Simulation summary

compound	space group	theory	RPA underestimation of the cohesive energy [eV atom⁻¹]
B2CS2Si	P3m1	derived from diffusion Monte Carlo on cohesion (with LDA's fixed nodes) and from the RPA on formation and cohesion (on r2SCAN's orbitals)	0.33